Computed values

cubic GaZr₄Se₄S₄ in F4̄3m, No. 216 was studied in GGA-PBE, where its volume equals 24.4 Å³ per atom.
monoclinic Ba₂SbTe in P2₁/c, No. 14 (nonmagnetic calculation) was studied in r²SCAN, where its volume equals 42.7 Å³ per atom.
Within r²SCAN+rVV10, tetragonal sodium bismuth sulfide NaBiS₂ in I4₁/amd, No. 141 is found to have a volume of 22.9 Å³ per atom.
Within HSE06, trigonal ThMoO₄(TeO₃) in P3m1, No. 156 is found to have a calculated band gap of 5.20 eV.